ScCrS3 (Pnma, orthorhombic) by a test of r²SCAN's magnetic order (no splitting calculated) => mean AM spin splitting at the HSE06 level 0.000 eV
monoclinic double perovskite La2MnFeO6 by a study of an altermagnet's splitting in HSE06 (with r²SCAN+U's k-mesh correction) (remark: from a coarse k-mesh) => mean AM spin splitting at the HSE06 level 0.063 eV
Ta2VS6 (Cm) by a test of r²SCAN+rVV10's magnetic order (no splitting calculated) => mean AM spin splitting at the HSE06 level 0.000 eV
Co2As2O7 (cobalt pyroarsenate) (Cm, monoclinic) by a test of r²SCAN+U's magnetic order (no splitting calculated) => mean AM spin splitting at the HSE06 level 0.000 eV